Relaxed structures from a DFT study of interstitial Ta in Al4Sb3As (P-43m)

They can include metastable forms and reference structures, such as a clean host or a free molecule. Learned potentials proposed many of the starting structures, and made any amorphous part.

A periodic cell (Al24As6Sb18Ta, charge +3, atomic moments summing to 1.2 μB), relaxed in r2SCAN+rVV10 with forces of up to 0.13 eV/Å left:
49
Lattice="-6.0351 -6.0351 6.0351 -6.0351 6.0351 6.0351 -6.0351 0 -12.0703" pbc="T T T"
Al -7.512 1.438 -7.481
As -5.999 0.037 -6.09
Sb -9.1 -3.008 -6.015
Sb -9.068 3.025 -6.039
Al -7.451 -1.33 -4.664
Al -10.712 -4.693 -4.641
Al -10.671 1.451 -4.628
Al -4.598 1.454 -4.595
Sb -12.059 -3.003 -3.023
Ta -9.048 -3.015 -3.038
Sb -6.08 -3.006 -3.033
Sb -9.062 0.027 -3.023
Sb -3.03 0.015 -3.043
Sb -12.102 3.027 -3.04
Al -13.527 1.446 -1.46
Al -10.653 4.557 -1.455
Al -4.617 -1.379 -1.45
Al -10.684 -1.341 -1.404
Al -7.457 1.455 -1.415
Sb -9.031 -3.008 -0.048
As -12.121 0.036 0.033
As -6.023 0.04 0.008
Sb -9.066 3.029 -0.009
Al -13.506 -1.479 1.428
Al -1.493 -1.458 1.417
Al -7.451 -1.393 1.429
Al -10.614 1.436 1.436
Al -7.5 4.585 1.449
Al -4.585 1.473 1.468
Sb -12.069 -3.009 3.019
Sb -6.05 -3.009 3.006
Sb -15.094 -0.015 3.004
Sb -9.067 -0.009 3.004
Sb -3.017 -0.006 3.011
Sb -6.046 3.033 3.011
Al -7.516 -4.55 4.571
Al -10.598 -1.461 4.591
Al -4.642 -1.389 4.575
Al -13.454 1.328 4.635
Al -7.506 1.473 4.553
As -6.064 0.039 6.008
Sb -9.096 3.029 5.977
As -6.099 6.006 5.976
Sb -9.037 -3.007 6.07
As -12.021 -0.033 6.079
Al -7.476 -1.383 7.456
Al -10.609 1.487 7.485
Sb -9.059 0.011 9.054
Al -10.625 -1.447 10.605

A periodic cell (Al24As6Sb18Ta, charge +1, atomic moments summing to 1.2 μB), relaxed in r2SCAN+rVV10 with forces of up to 0.12 eV/Å left:
49
Lattice="-6.0351 -6.0351 6.0351 -6.0351 6.0351 6.0351 -6.0351 0 -12.0703" pbc="T T T"
Sb -9.051 -0.002 -9.045
Al -7.489 1.425 -7.451
Sb -9.071 -3.049 -6.041
As -6.035 -0.017 -6.032
Sb -9.051 3.022 -6.031
Al -10.684 -4.641 -4.654
Al -13.485 -1.432 -4.593
Al -7.496 -1.402 -4.597
Al -4.611 1.429 -4.578
Al -10.654 1.457 -4.619
Sb -12.061 -3.05 -3.011
Ta -9.048 -3.001 -3.021
Sb -15.069 -0.008 -3.019
Sb -3.031 -0.008 -3.015
Sb -9.051 0.068 -3.017
Sb -12.075 3.023 -3.022
Al -16.642 -1.453 -1.458
Al -13.491 1.428 -1.452
Al -10.607 -1.399 -1.436
Al -4.615 -1.429 -1.437
Al -7.448 1.456 -1.411
Al -10.628 4.586 -1.447
Sb -9.034 -3.048 0.005
As -12.071 -0.017 0.004
As -6.023 0.015 0.017
Sb -9.055 3.021 -0.001
Al -7.462 -1.426 1.438
Al -10.614 1.426 1.423
Al -13.512 -1.453 1.454
Al -1.47 -1.46 1.451
Al -4.573 1.463 1.459
Al -7.495 4.578 1.461
Sb -12.062 -3.013 3.028
Sb -6.035 -3.012 3.019
Sb -15.086 0.03 3.019
Sb -9.05 -0.003 3.012
Sb -12.076 2.987 3.015
Sb -6.034 3.019 3.021
Al -7.493 -4.579 4.579
Al -10.596 -1.458 4.589
Al -4.605 -1.424 4.599
Al -7.493 1.461 4.583
Al -13.452 1.394 4.659
As -6.044 0.014 6.024
Sb -9.075 3.023 6.024
As -6.069 5.996 6.004
Sb -9.028 -3.012 6.051
As -12.034 -0.04 6.072
Al -10.609 1.457 7.497

A periodic cell (Al24As6Sb18Ta, charge +1, atomic moments summing to 2.1 μB), relaxed in r2SCAN+rVV10:
49
Lattice="-6.0351 -6.0351 6.0351 -6.0351 6.0351 6.0351 -6.0351 0 -12.0703" pbc="T T T"
Sb -9.041 -0.01 -9.046
Al -7.488 1.462 -7.487
As -5.996 0.067 -6.083
Sb -9.092 -3.009 -6.025
Sb -9.046 3.017 -6.017
Al -10.723 -4.668 -4.673
Al -7.408 -1.388 -4.67
Al -10.644 1.442 -4.6
Al -4.583 1.469 -4.599
Sb -12.061 -3.011 -3.029
Ta -9.049 -3.014 -3.018
Sb -6.042 -3.006 -3.006
Sb -15.068 -0.006 -2.992
Sb -9.053 -0.004 -3.013
Sb -3.034 -0.005 -3.04
Sb -12.073 3.021 -3.015
Al -10.695 -1.395 -1.361
Al -4.599 -1.41 -1.428
Al -7.458 1.443 -1.43
Al -13.52 1.469 -1.431
Al -10.631 4.593 -1.447
Sb -9.01 -3.011 -0.006
As -6.013 0.026 0.015
Sb -9.056 3.018 -0.014
As -12.107 0.067 0.052
Al -13.506 -1.442 1.452
Al -7.442 -1.412 1.452
Al -10.615 1.461 1.456
Al -4.564 1.454 1.462
Al -7.487 4.55 1.471
Sb -12.065 -3.014 3.018
Sb -6.035 -3.028 3.019
Sb -15.086 0.017 3.02
Sb -9.061 -0.01 3.015
Sb -6.035 2.991 3.022
Al -7.493 -4.613 4.567
Al -10.581 -1.49 4.602
Al -4.626 -1.412 4.586
Al -7.505 1.455 4.58
Al -4.579 4.549 4.568
Al -13.413 1.369 4.676
As -6.053 0.026 6.024
Sb -9.097 3 6.025
As -6.089 5.942 5.973
Sb -9.007 -3.037 6.052
As -12.012 -0.093 6.098
Al -7.467 -1.411 7.467
Al -10.61 1.423 7.508
Al -7.519 4.547 7.473

A periodic cell (Al24As6Sb18Ta, charge -1), relaxed in r2SCAN+rVV10:
49
Lattice="-6.0351 -6.0351 6.0351 -6.0351 6.0351 6.0351 -6.0351 0 -12.0703" pbc="T T T"
Al -7.478 -1.438 -10.602
Al -7.487 1.427 -7.452
Sb -9.052 -3.033 -6.087
As -12.064 -6.021 -6.02
As -6.062 -0.033 -6.01
Sb -9.059 3.012 -6.033
Al -10.62 -4.573 -4.586
Al -7.484 -1.492 -4.593
Al -13.51 -1.442 -4.593
Al -10.63 1.439 -4.59
Al -4.612 1.428 -4.586
Sb -12.115 -3.031 -3.004
Ta -9.047 -3.024 -3.022
Sb -9.05 0.014 -3.016
Sb -3.02 0.006 -3.007
Sb -12.07 3.013 -3.017
Sb -6.026 3.013 -3.013
Al -10.617 -1.487 -1.441
Al -16.643 -1.432 -1.44
Al -4.592 -1.439 -1.433
Al -13.489 1.427 -1.447
Al -7.468 1.439 -1.441
Al -10.635 4.583 -1.434
Sb -9.049 -3.035 0.047
As -12.047 -0.034 -0.013
As -6.026 0.012 0.014
Sb -9.047 3.011 -0.003
Al -13.507 -1.457 1.444
Al -7.469 -1.439 1.445
Al -10.613 1.426 1.424
Al -7.498 4.598 1.443
Al -4.578 1.47 1.453
Sb -6.034 -3.012 3.019
Sb -15.089 -0.041 3.019
Sb -9.04 0.006 3.019
Sb -3.026 0.007 3.024
Sb -12.018 3.007 3.007
Sb -6.033 3.04 3.02
Al -7.482 -4.577 4.585
Al -10.624 -1.436 4.576
Al -4.602 -1.437 4.594
Al -13.515 1.459 4.584
Al -7.485 1.468 4.589
Sb -9.051 -3.003 6.023
As -12.078 0.013 6.024
As -6.042 0.01 6.03
Sb -9.05 3.031 6.05
Al -10.621 1.458 7.487
Sb -9.049 0.006 9.044

A periodic cell (Al24As6Sb18Ta, charge -1, atomic moments summing to 1 μB), relaxed in r2SCAN+rVV10 with forces of up to 0.12 eV/Å left:
49
Lattice="-6.0351 -6.0351 6.0351 -6.0351 6.0351 6.0351 -6.0351 0 -12.0703" pbc="T T T"
Sb -9.05 0 -9.052
Al -7.466 1.437 -7.482
Sb -9.086 -3.017 -6.023
As -6.033 0.004 -6.044
Sb -9.041 3.005 -6.039
Al -10.654 -4.639 -4.603
Al -13.494 -1.416 -4.583
Al -7.469 -1.417 -4.607
Al -4.582 1.45 -4.618
Al -10.641 1.453 -4.594
Sb -12.062 -3.021 -3.02
Ta -9.046 -3.015 -3.022
Sb -6.039 -3.014 -3.015
Sb -15.084 0.014 -3.016
Sb -9.052 0.015 -3.016
Sb -3.018 0.015 -3.021
Sb -12.094 3.011 -3.006
Al -16.64 -1.461 -1.457
Al -10.633 -1.422 -1.426
Al -4.607 -1.411 -1.448
Al -13.522 1.446 -1.41
Al -7.463 1.452 -1.437
Al -10.636 4.577 -1.439
Sb -9.016 -3.019 -0.012
As -12.072 0.004 0.016
As -6.02 0.026 0.01
Sb -9.063 3.005 0.008
Al -13.5 -1.461 1.445
Al -7.458 -1.42 1.44
Al -10.639 1.436 1.454
Al -4.574 1.46 1.454
Al -7.496 4.572 1.46
Sb -12.043 -3.023 3.016
Sb -6.033 -3.018 3.022
Sb -15.086 -0.024 3.018
Sb -9.051 -0.002 3.019
Sb -6.034 3.015 3.022
Al -7.472 -4.601 4.593
Al -10.596 -1.464 4.6
Al -4.608 -1.415 4.599
Al -13.481 1.396 4.605
Al -7.496 1.462 4.588
Sb -9.017 -3.018 6.049
As -6.049 0.026 6.03
Sb -9.09 3.02 6.026
As -6.042 5.983 6.019
As -12.061 -0.05 6.055
Al -10.632 1.436 7.484
Al -7.503 4.568 7.478

A periodic cell (Al24As6Sb18Ta, charge -3), relaxed in r2SCAN+rVV10:
49
Lattice="-6.0351 -6.0351 6.0351 -6.0351 6.0351 6.0351 -6.0351 0 -12.0703" pbc="T T T"
Sb -9.052 0.009 -9.043
Al -7.458 1.448 -7.471
Sb -9.081 -3.014 -6.065
As -6.059 -0.008 -6.023
Sb -9.043 3.008 -6.035
As -12.051 5.989 -6.038
Al -10.647 -4.556 -4.607
Al -7.48 -1.484 -4.597
Al -10.632 1.449 -4.587
Al -4.6 1.46 -4.62
Sb -12.094 -3.02 -3.026
Ta -9.048 -2.999 -3.023
Sb -15.068 0.012 -3.015
Sb -9.053 0.015 -3.015
Sb -3.035 0.007 -3.014
Sb -12.08 3.02 -3.012
Al -16.64 -1.457 -1.458
Al -10.623 -1.498 -1.44
Al -4.596 -1.435 -1.434
Al -7.469 1.446 -1.444
Al -13.497 1.459 -1.407
Al -10.626 4.604 -1.443
Sb -9.015 -3.023 0.025
As -12.045 -0.013 -0.004
As -6.015 0.017 0.011
Sb -9.058 3.007 0.002
Al -10.645 1.446 1.439
Al -13.507 -1.436 1.451
Al -7.455 -1.429 1.453
Al -4.58 1.453 1.459
Al -7.497 4.576 1.463
Sb -12.053 -3.017 3.02
Sb -6.036 -3.033 3.023
Sb -15.085 0.013 3.015
Sb -9.051 0.007 3.012
Sb -12.042 3.023 3.018
Sb -6.035 3.02 3.025
Al -7.474 -4.635 4.596
Al -10.604 -1.454 4.601
Al -4.614 -1.424 4.585
Al -13.486 1.475 4.599
Al -7.492 1.453 4.585
Sb -9.032 -3.029 6.029
As -12.089 -0.045 6.041
As -6.053 0.018 6.031
Sb -9.078 3.007 6.049
Al -7.474 -1.435 7.475
Al -10.635 1.401 7.485
Al -7.497 4.577 7.478

A periodic cell (Al24As6Sb18Ta, charge -3, atomic moments summing to 0.7 μB), relaxed in r2SCAN+rVV10:
49
Lattice="-6.0351 -6.0351 6.0351 -6.0351 6.0351 6.0351 -6.0351 0 -12.0703" pbc="T T T"
Al -7.475 -1.439 -10.61
Al -7.49 1.452 -7.463
Sb -9.063 -3.042 -6.069
As -6.081 -0.015 -6.026
Sb -9.059 3.03 -6.037
As -12.064 6.03 -6.036
Al -10.647 -4.574 -4.581
Al -7.479 -1.483 -4.589
Al -10.625 1.449 -4.597
Al -4.616 1.433 -4.605
Sb -12.109 -3.026 -3.014
Ta -9.047 -3.007 -3.022
Sb -15.072 -0.004 -3.019
Sb -9.049 0.023 -3.018
Sb -3.032 -0.003 -3.015
Sb -12.066 3.015 -3.009
Sb -6.031 3.015 -3.02
Al -10.619 -1.483 -1.446
Al -4.593 -1.449 -1.421
Al -13.483 1.427 -1.427
Al -7.475 1.447 -1.433
Al -10.636 4.603 -1.43
Sb -9.032 -3.043 0.032
As -12.025 -0.019 -0.001
As -6.028 0.002 0.009
Sb -9.047 3.026 -0.003
Al -13.505 -1.437 1.438
Al -7.469 -1.441 1.443
Al -10.613 1.449 1.434
Al -4.591 1.457 1.446
Al -7.485 4.589 1.456
Sb -6.035 -3.019 3.021
Sb -15.088 -0.016 3.019
Sb -9.041 0.009 3.024
Sb -3.028 0.009 3.019
Sb -12.022 3.017 3.014
Sb -6.035 3.017 3.019
Al -7.486 -4.602 4.585
Al -10.626 -1.437 4.586
Al -4.599 -1.442 4.599
Al -13.488 1.465 4.577
Al -7.477 1.458 4.599
Sb -9.053 -3.016 6.022
As -12.079 -0.006 6.039
As -6.039 0.001 6.036
Sb -9.05 3.019 6.054
Al -7.473 -1.452 7.467
Al -10.621 1.433 7.489
Al -10.624 -1.441 10.616

A periodic cell (Al24As6Sb18Ta, charge +5), relaxed in r2SCAN+rVV10 with forces of up to 0.13 eV/Å left:
49
Lattice="-6.0351 -6.0351 6.0351 -6.0351 6.0351 6.0351 -6.0351 0 -12.0703" pbc="T T T"
Al -7.515 1.41 -7.506
Sb -9.088 -3.009 -6.117
As -6.029 0.024 -6.063
Sb -9.09 2.997 -6.108
Al -10.616 1.407 -4.66
Al -10.754 -4.633 -4.642
Al -7.469 -1.373 -4.623
Al -4.583 1.412 -4.584
Sb -3.011 -0.045 -3.075
Sb -12.037 3.031 -3.122
Sb -12.129 -3.048 -3.048
Sb -9.057 0.019 -3.044
Al -13.513 1.437 -1.651
Al -10.495 -1.612 -1.587
Al -7.43 1.409 -1.492
Al -4.453 -1.314 -1.299
Al -10.765 4.438 -1.326
Sb -8.967 3.023 -0.062
Sb -9.034 -3.052 0.029
As -12.089 0.009 -0.03
As -6.059 -0.01 0.006
Al -13.5 -1.634 1.402
Al -10.445 1.416 1.395
Al -4.588 1.426 1.445
Al -7.435 4.566 1.443
Al -7.449 -1.469 1.451
Ta -13.557 1.453 1.46
Sb -6.056 -3.093 3.013
Sb -12.018 -3.034 3.023
Sb -15.113 -0.079 3.024
Sb -9.04 -0.054 3.022
Sb -3.009 -0.047 3.003
Sb -11.996 3.03 3.011
Sb -6.021 2.991 2.997
Al -4.779 -1.323 4.446
Al -7.473 1.448 4.541
Al -7.53 -4.61 4.581
Al -10.6 -1.47 4.596
Al -4.618 4.575 4.553
Al -13.472 1.413 4.672
Sb -9.074 -3.058 6.023
As -12.033 -0.039 6.024
As -6.084 -0.004 6.043
Sb -9.06 2.952 6.013
As -6.065 5.994 5.976
Al -7.516 -1.479 7.431
Al -7.514 4.576 7.426
Al -10.629 1.436 7.465
Sb -9.09 -0.055 9.009

A periodic cell (Al24As6Sb18Ta, charge -2, atomic moments summing to 0.4 μB), relaxed in r2SCAN+rVV10:
49
Lattice="-6.0351 -6.0351 6.0351 -6.0351 6.0351 6.0351 -6.0351 0 -12.0703" pbc="T T T"
Al -7.488 -1.449 -10.614
Sb -9.056 0.008 -9.044
Al -7.474 1.44 -7.461
Sb -9.067 -3.023 -6.074
As -6.059 -0.018 -6.019
Sb -9.053 3.012 -6.034
As -12.059 6.017 -6.03
Al -10.635 -4.566 -4.596
Al -7.478 -1.49 -4.597
Al -13.509 -1.438 -4.593
Al -10.63 1.442 -4.587
Al -4.606 1.445 -4.603
Sb -12.104 -3.027 -3.017
Ta -9.047 -3.011 -3.021
Sb -15.078 0.007 -3.02
Sb -9.052 0.01 -3.014
Sb -3.026 0.007 -3.012
Sb -12.074 3.015 -3.014
Al -16.646 -1.447 -1.45
Al -10.625 -1.494 -1.435
Al -4.593 -1.435 -1.433
Al -13.496 1.444 -1.428
Al -7.469 1.442 -1.445
Al -10.631 4.592 -1.438
Sb -9.031 -3.028 0.037
As -12.05 -0.02 -0.007
As -6.021 0.015 0.011
Sb -9.051 3.01 -0.001
Al -13.509 -1.447 1.448
Al -7.463 -1.433 1.448
Al -10.629 1.438 1.431
Al -4.578 1.46 1.455
Al -7.495 4.587 1.453
Sb -12.056 -3.019 3.021
Sb -6.035 -3.019 3.02
Sb -15.088 -0.016 3.019
Sb -9.047 0.006 3.015
Sb -12.028 3.017 3.014
Sb -6.034 3.026 3.02
Al -7.476 -4.605 4.589
Al -10.613 -1.446 4.589
Al -4.607 -1.43 4.591
Al -13.498 1.47 4.592
Al -7.49 1.461 4.587
Sb -9.04 -3.017 6.026
As -12.082 -0.017 6.032
As -6.047 0.015 6.031
Sb -9.064 3.019 6.051
Al -10.629 1.431 7.487

A periodic cell (Al24As6Sb18Ta, atomic moments summing to 0.6 μB), relaxed in r2SCAN+rVV10 with forces of up to 0.11 eV/Å left:
49
Lattice="-6.0351 -6.0351 6.0351 -6.0351 6.0351 6.0351 -6.0351 0 -12.0703" pbc="T T T"
Al -7.48 1.416 -7.464
Sb -9.072 -3.029 -6.036
As -6.036 -0.025 -6.031
Sb -9.05 3.008 -6.043
Al -10.636 -4.641 -4.587
Al -13.496 -1.422 -4.579
Al -7.486 -1.417 -4.593
Al -4.59 1.425 -4.598
Al -10.647 1.452 -4.605
Sb -12.076 -3.033 -3.007
Ta -9.046 -3.021 -3.021
Sb -9.049 0.037 -3.018
Sb -3.01 0.012 -3.011
Sb -12.092 3.006 -3.012
Al -16.642 -1.441 -1.446
Al -10.613 -1.419 -1.442
Al -4.605 -1.418 -1.449
Al -13.512 1.425 -1.431
Al -7.454 1.453 -1.426
Al -10.639 4.559 -1.435
Sb -9.032 -3.032 0.003
As -12.067 -0.028 0
As -6.024 0.019 0.013
Sb -9.058 3.005 0.012
Al -13.498 -1.479 1.441
Al -7.467 -1.425 1.438
Al -10.625 1.416 1.437
Al -7.497 4.589 1.448
Al -1.458 -1.453 1.456
Al -4.578 1.471 1.454
Sb -12.042 -3.027 3.019
Sb -6.033 -3.006 3.019
Sb -15.086 -0.053 3.018
Sb -9.044 0.002 3.02
Sb -3.023 0.002 3.018
Sb -12.063 3.007 3.01
Sb -6.034 3.035 3.02
Al -7.478 -4.568 4.592
Al -10.607 -1.449 4.587
Al -4.601 -1.422 4.601
Al -13.502 1.394 4.593
Al -7.488 1.472 4.587
Sb -9.032 -3.001 6.048
As -12.061 -0.011 6.041
As -6.046 0.018 6.029
Sb -9.072 3.034 6.025
As -6.045 6.024 6.035
Al -10.624 1.468 7.482
Sb -9.056 0.014 9.047

A periodic cell (Al24As6Sb18Ta, atomic moments summing to 1.5 μB), relaxed in r2SCAN+rVV10:
49
Lattice="-6.0351 -6.0351 6.0351 -6.0351 6.0351 6.0351 -6.0351 0 -12.0703" pbc="T T T"
Sb -9.043 -0.002 -9.053
Al -7.475 1.448 -7.481
Sb -9.079 -3.03 -6.043
As -6.029 0.027 -6.048
Sb -9.038 3.022 -6.038
Al -10.695 -4.648 -4.671
Al -13.488 -1.426 -4.598
Al -7.478 -1.402 -4.616
Al -10.638 1.461 -4.612
Al -4.6 1.455 -4.594
Sb -12.057 -3.03 -3.026
Ta -9.047 -3.002 -3.02
Sb -6.043 -3.025 -3.008
Sb -15.059 -0.005 -3.012
Sb -3.042 -0.007 -3.022
Sb -9.052 0.057 -3.015
Sb -12.071 3.024 -3.018
Al -10.626 -1.407 -1.416
Al -4.612 -1.425 -1.431
Al -13.503 1.453 -1.435
Al -7.464 1.461 -1.418
Al -10.627 4.602 -1.446
Sb -9.023 -3.031 0.008
As -12.076 0.026 0.021
As -6.025 0.019 0.016
Sb -9.065 3.022 0.005
Al -13.511 -1.436 1.451
Al -7.462 -1.421 1.451
Al -10.629 1.448 1.451
Al -4.571 1.453 1.456
Al -7.496 4.562 1.478
Sb -12.066 -3.01 3.024
Sb -6.036 -3.023 3.021
Sb -15.086 0.036 3.019
Sb -9.059 -0.006 3.021
Sb -6.035 3 3.022
Al -7.489 -4.614 4.572
Al -10.588 -1.479 4.603
Al -4.605 -1.419 4.587
Al -7.5 1.452 4.585
Al -4.57 4.563 4.56
Al -13.441 1.389 4.671
Sb -9.011 -3.031 6.048
As -6.042 0.02 6.023
Sb -9.092 3.005 6.031
As -6.072 5.954 5.981
As -12.03 -0.08 6.091
Al -10.615 1.423 7.504
Al -7.512 4.557 7.474

A periodic cell (Al24As6Sb18Ta, charge +2, atomic moments summing to 1.7 μB), relaxed in r2SCAN+rVV10 with forces of up to 0.11 eV/Å left:
49
Lattice="-6.0351 -6.0351 6.0351 -6.0351 6.0351 6.0351 -6.0351 0 -12.0703" pbc="T T T"
Al -7.51 1.448 -7.472
As -6.019 0.031 -6.073
Sb -9.093 -3.012 -6.041
Sb -9.067 3.028 -6.029
Al -10.714 -4.643 -4.659
Al -7.443 -1.391 -4.665
Al -10.662 1.446 -4.621
Al -4.609 1.456 -4.592
Sb -12.08 -3.008 -3.025
Ta -9.06 -3.008 -3.032
Sb -6.048 -3.006 -3.032
Sb -9.063 0.001 -3.029
Sb -3.039 0.006 -3.041
Sb -12.084 3.028 -3.035
Al -13.517 1.455 -1.462
Al -10.645 4.585 -1.456
Al -10.681 -1.392 -1.393
Al -4.611 -1.399 -1.436
Al -7.465 1.446 -1.435
Sb -9.036 -3.01 -0.014
As -12.108 0.03 0.018
As -6.028 0.035 0.006
Sb -9.061 3.027 -0.025
Al -13.516 -1.452 1.437
Al -1.483 -1.454 1.436
Al -7.452 -1.403 1.436
Al -10.617 1.448 1.419
Al -7.502 4.585 1.442
Al -4.585 1.475 1.456
Sb -12.079 -3.007 3.015
Sb -6.046 -3.011 3.007
Sb -15.098 0.02 3.006
Sb -9.067 0.003 2.998
Sb -3.023 0.004 3.016
Sb -6.046 3.033 3.008
Al -7.513 -4.565 4.566
Al -10.608 -1.453 4.579
Al -4.638 -1.402 4.578
Al -13.451 1.394 4.64
Al -7.507 1.474 4.561
Sb -9.044 -3.006 6.044
As -6.064 0.034 6.01
Sb -9.084 3.03 6.005
As -6.091 6.007 5.987
As -12.039 -0.027 6.062
Al -7.48 -1.402 7.452
Al -10.615 1.47 7.484
Sb -9.052 0.008 9.053
Al -10.624 -1.447 10.608

A periodic cell (Al24As6Sb18Ta, charge +4, atomic moments summing to 0.6 μB), relaxed in r2SCAN+rVV10:
49
Lattice="-6.0351 -6.0351 6.0351 -6.0351 6.0351 6.0351 -6.0351 0 -12.0703" pbc="T T T"
Sb -9.048 0.001 -9.053
Al -7.519 1.444 -7.467
As -6.011 0.036 -6.082
Sb -9.107 -3.019 -6.035
Sb -9.067 3.038 -6.029
Al -10.742 -4.697 -4.692
Al -7.461 -1.335 -4.66
Al -4.619 1.449 -4.582
Al -10.686 1.464 -4.645
Sb -12.057 -3.01 -3.033
Ta -9.051 -3.008 -3.039
Sb -6.067 -3.015 -3.019
Sb -15.083 -0.002 -3.01
Sb -3.045 0.001 -3.05
Sb -9.067 0.051 -3.027
Sb -12.091 3.038 -3.043
Al -13.509 1.443 -1.477
Al -10.655 4.572 -1.455
Al -4.61 -1.38 -1.423
Al -10.669 -1.336 -1.397
Al -7.444 1.463 -1.41
Sb -9.024 -3.012 -0.026
As -12.118 0.038 0.028
As -6.022 0.045 0.01
Sb -9.061 3.038 -0.023
Al -13.506 -1.465 1.434
Al -1.501 -1.462 1.428
Al -7.435 -1.383 1.442
Al -10.604 1.439 1.415
Al -4.578 1.475 1.469
Al -7.502 4.575 1.458
Sb -12.075 -2.999 3.024
Sb -6.049 -3.019 3.005
Sb -15.097 0.019 3.004
Sb -9.074 -0.005 2.999
Sb -6.046 3.021 3.007
Al -7.516 1.475 4.549
Al -7.524 -4.56 4.561
Al -10.59 -1.466 4.59
Al -4.656 -1.383 4.566
Al -4.591 4.575 4.559
Al -13.425 1.335 4.676
As -6.067 0.044 6.001
Sb -9.093 3.021 5.989
As -6.118 5.979 5.956
Sb -9.032 -3.016 6.064
As -12.01 -0.057 6.094
Al -7.477 -1.383 7.439
Al -10.604 1.475 7.491

A periodic cell (Al48As12Sb36Ta, charge +1, atomic moments summing to 1.1 μB), relaxed in r2SCAN+rVV10:
97
Lattice="6.0351 12.0703 6.0351 6.0351 6.0351 -12.0703 -6.0351 12.0703 -6.0351" pbc="T T T"
Sb 0.006 15.086 -15.083
Al 1.433 16.663 -13.502
Sb 3.021 9.049 -12.064
Sb 3.011 15.085 -12.074
As -0.015 18.08 -12.054
Sb 3.024 21.093 -12.07
Al 4.599 10.634 -10.637
Al 1.443 13.505 -10.628
Al -1.467 16.63 -10.612
Al 4.571 16.64 -10.605
Al 1.429 19.517 -10.622
Al 4.598 22.706 -10.631
Sb 6.038 9.025 -9.059
Sb 3.023 12.061 -9.059
Sb 9.05 12.157 -9.051
Sb 0.01 21.109 -9.05
Sb 6.027 21.119 -9.057
Sb 3.021 24.13 -9.053
Sb -0.004 15.071 -9.049
Sb 6.034 15.084 -9.045
Sb 3.013 18.101 -9.044
Al 4.59 7.447 -7.466
Al 1.458 10.594 -7.504
Al 7.489 10.687 -7.484
Al -1.431 13.48 -7.486
Al 4.587 13.506 -7.486
Al 1.452 16.63 -7.484
Al 7.484 16.658 -7.482
Al 4.586 19.55 -7.479
Al 1.451 22.685 -7.479
Al 7.48 22.684 -7.48
Al 4.593 25.579 -7.483
As 0.016 12.045 -6.053
Sb 3.023 9.037 -6.041
Sb -3.013 9.051 -6.032
As 6.03 12.056 -6.023
Sb -3.027 15.06 -6.048
Sb 3.02 15.074 -6.027
Sb 9.049 15.086 -6.034
As 0.006 18.088 -6.037
As 6.033 18.098 -6.036
Sb 3.013 21.112 -6.032
As 6.033 24.128 -6.036
Sb 3.013 27.142 -6.042
Al -4.642 13.463 -4.654
Al 1.442 7.472 -4.594
Al -1.435 10.63 -4.605
Al 4.584 10.595 -4.58
Al 1.447 13.482 -4.609
Al 7.493 13.512 -4.583
Al 4.591 16.65 -4.585
Al 10.609 16.641 -4.571
Al -1.458 16.712 -4.582
Al 1.448 19.545 -4.578
Al 7.481 19.546 -4.59
Al 4.587 22.682 -4.59
Sb 0.006 3.015 -3.018
Sb 3.013 6.03 -3.016
Sb -0.006 9.052 -3.027
Sb -3.018 12.091 -3.017
Sb 3.025 12.067 -3.023
Ta -3.015 15.111 -3.02
Sb 0.008 15.057 -3.009
Sb 6.039 15.079 -3.021
Sb 3.016 18.096 -3.016
Sb 9.049 18.102 -3.017
Sb 0 21.122 -3.022
Sb 6.028 21.106 -3.024
Sb 3.018 24.134 -3.025
Al -1.464 7.485 -1.465
Al 1.463 10.606 -1.466
Al 1.462 22.676 -1.462
Al 1.432 4.603 -1.444
Al 4.585 7.471 -1.449
Al -1.385 13.461 -1.39
Al 4.59 13.516 -1.45
Al 7.483 16.649 -1.448
Al 1.44 16.672 -1.436
Al 4.587 19.543 -1.443
Al -1.415 19.57 -1.414
As -0.011 6.043 -0.013
Sb 3.026 9.051 -0.004
As 0.028 12.024 0.03
As 6.034 12.064 -0.003
Sb 3.011 15.084 -0.008
As 0.011 18.112 0.012
As 6.035 18.093 -0.003
Al 1.415 7.501 1.413
Al 4.588 10.624 1.447
Al 7.481 13.511 1.445
Al 4.589 16.65 1.442
Al 1.456 13.523 1.457
Al 1.462 19.555 1.461
Sb 3.018 12.065 3.017
Sb 3.016 18.087 3.016
Al 4.58 13.525 4.578
As 6.006 12.027 6.007
